{"compound": "yttrium adatom on tungsten (100)", "method": "transition-state theory on RPBE with r2SCAN+rVV10's prefactor", "remark": "the same calculation in r2SCAN+rVV10 missed its lab check on barriers", "rate constant k_hop(25 °C) per path, second easiest direction [s⁻¹]": 2.5e-05, "rate constant k_hop(100 °C) per path, second easiest direction [s⁻¹]": 0.068, "rate constant k_hop(250 °C) per path, second easiest direction [s⁻¹]": 550, "rate constant k_hop(400 °C) per path, second easiest direction [s⁻¹]": 81000}
{"compound": "sulfur adatom on molybdenum (211)", "method": "transition-state theory on r2SCAN+rVV10", "remark": "this method missed its lab check on barriers; the slab's magnetism may be an artefact; the prefactor is assumed, and may be tenfold off", "rate constant k_hop(25 °C) per path, second easiest direction [s⁻¹]": 2.8e+06, "rate constant k_hop(100 °C) per path, second easiest direction [s⁻¹]": 6.7e+07, "rate constant k_hop(250 °C) per path, second easiest direction [s⁻¹]": 2.7e+09, "rate constant k_hop(400 °C) per path, second easiest direction [s⁻¹]": 2.2e+10}